Calculations on ZrMnSr<sub>2</sub>O<sub>6</sub> (space group I4/m, #87) with r2SCAN+U yield a calculated minimum direct energy gap of 2.24 eV.

Calculations on the CoTc<sub>3</sub> (10-10) surface (space group P6<sub>3</sub>/mmc, #194) with r2SCAN yield a work function φ of 4.68 eV.

Calculations on NiCrAs<sub>2</sub> (space group P-3m1, #164) with r2SCAN yield a formation energy from the elements of -0.29 eV/atom.

Calculations on NiGdSi<sub>2</sub> (space group Cmcm, #63) with r2SCAN+DMFT at 600 K with a fixed double counting, paramagnetic yield a DMFT gap in the paramagnetic phase of 0.0 eV, a DMFT mass enhancement of 1.05, a DMFT electronic specific heat coefficient per formula unit of 3.8 mJ/(mol K²), a largest equal-time local moment ⟨m_z²⟩^(1/2) from dynamical mean-field theory (DMFT) of 0.95 μB and a largest long-time local moment (z component, paramagnetic DMFT) of 0.02 μB.